Ba2FeRuO6 in P63mc by DFT-r2SCAN → magnetic moment 0.20 Bohr magnetons per atom